Computed values

According to rigid-ion Morse (force field), BaSr2CaZr2Ti2O12 (R3m) (remark: doubtful: the cell and its end members may not have kept one structure) has an E<sub>mix</sub> (ref. BaSr<sub>3</sub>Zr<sub>2</sub>Ti<sub>2</sub>O<sub>12</sub> and BaCa<sub>3</sub>Zr<sub>2</sub>Ti<sub>2</sub>O<sub>12</sub>, both R3m) of 4.791 meV atom⁻¹.
At the r²SCAN level, BaSrCa2Zr2Ti2O12 (R3m) (remark: doubtful: the cell and its end members may not have kept one structure) shows an E<sub>mix</sub> (ref. BaSr<sub>3</sub>Zr<sub>2</sub>Ti<sub>2</sub>O<sub>12</sub> and BaCa<sub>3</sub>Zr<sub>2</sub>Ti<sub>2</sub>O<sub>12</sub>, both R3m) of 2.952 meV atom⁻¹.